DFT results

crystal & symmetry & method & remark & enthalpy of mixing ΔH$_{mix}$ from the P63/mmc end members Fr$_{3}$OI and Fr$_{3}$OBr [meV per atom] \\
\hline
Fr6O2IBr & P-6m2 & rVV10 & doubtful: it includes the strain energy of another functional's geometry & 2.155 \\